We ran r2SCAN on HSE06 geometries on Ge on Al's site next to Ti on Al's site in wurtzite AlN (P63mc) (charge +1, spin 1/2, about Cs symmetry, nucleus: Al with 4 N at 1.87 to 1.90 Å, 3.16 Å from the atom with the most spin, mean of 2 alike) (remark: the isotropic part lacks core polarization) and found that its ²⁷Al isotropic hyperfine coupling constant is 11.1 MHz and its ²⁷Al anisotropic hyperfine constant b (A∥ = a + 2b) is 0.94 MHz.

When Hf(Al)-Zr(Al) in sapphire (Al2O3) (charge +1, spin 1/2, about C3 symmetry, nucleus: Al with 6 O at 1.83 to 2.01 Å, 3.49 Å from the atom with the most spin, mean of 3 alike) is calculated with PBEsol on HSE06 geometries (remark: the isotropic part lacks core polarization), the ²⁷Al isotropic hyperfine coupling constant is 3.07 MHz and the ²⁷Al anisotropic hyperfine constant b (A∥ = a + 2b) is 0.46 MHz.